| compound | case | method | shortest Na–S separation, defect charge +1 [angstrom] |
|---|---|---|---|
| galena (lead sulfide) | Na interstitial | HSE | 2.71 |